[PBEsol] Ir2Ta, thin (010)-oriented layer, about 12 Å thick, with Au for the outermost Ir: mean distance to the nearest neighbour = 2.708 Å, height between the outermost atoms = 9.997 Å, distance from a replaced site to the nearest atom of the rest of the film = 2.749 Å
[HSE06] Pd2InO4 (space group I41/a), neutral H interstitial, 28-atom cell: density of states within about 0.4 eV of the Fermi level = 0.135 states/eV per atom